{"formula": "monoclinic Mg₂PdZn₆", "sg": "C2/m", "xc": "r2SCAN meta-GGA", "elastic constant C44 [GPa]": 7.7, "elastic constant C55 [GPa]": 40.3, "elastic constant C66 [GPa]": 39.2, "elastic constant C15 [GPa]": 9.8, "elastic constant C25 [GPa]": -2.6, "elastic constant C35 [GPa]": 10.3}
{"formula": "orthorhombic LaYNiRh", "sg": "Amm2", "xc": "r2SCAN meta-GGA", "elastic constant C44 [GPa]": 25.4, "elastic constant C55 [GPa]": 39.7, "elastic constant C66 [GPa]": 23.8}
{"formula": "orthorhombic Sr₄Ir", "sg": "Fdd2", "xc": "r2SCAN meta-GGA", "elastic constant C44 [GPa]": 11.2, "elastic constant C55 [GPa]": 8.1, "elastic constant C66 [GPa]": 8.9}
{"formula": "TaNiAu", "sg": "Imm2", "xc": "r2SCAN meta-GGA", "elastic constant C11 [GPa]": 244, "elastic constant C12 [GPa]": 225, "elastic constant C13 [GPa]": 162, "elastic constant C22 [GPa]": 254, "elastic constant C23 [GPa]": 191, "elastic constant C33 [GPa]": 331}